| Compound | System | Theory | Remark | C_Q(¹⁷O) [MHz] |
|---|---|---|---|---|
| amorphous Ga-Zn mixed oxide with a molar Ga-to-Zn ratio of 1:1 | O atom (bonded to 2 Ga and 1 Zn; to 2 Ga and 2 Zn without the defect; 2.38 Å from the defect) at interstitial H (charge +1; as a hydroxyl; nearest metals Zn at 2.3 Å, Ga at 2.3 Å, Zn at 2.4 Å, Ga at 2.6 Å and Ga at 2.6 Å) | LAK on r2SCAN geometries | such values missed their lab check; a learned potential made the glass | 3.45 |